Q: What does PET-OMat, by classical dynamics give for Sr12Zn2Co6O25 in C2/m (temperature: 1200)?
A: The mean linear thermal expansion from 300 K to 1200 K in dynamics under a universal potential is 32.9 10⁻⁶/K.

Task: estimate the PET-MAD, by classical dynamics result for ordered Sr0.5Ca0.5P in P-62m (temperature: 1200).
Answer: mean linear thermal expansion from 300 K to 1200 K in dynamics under a universal potential 15.0 10⁻⁶/K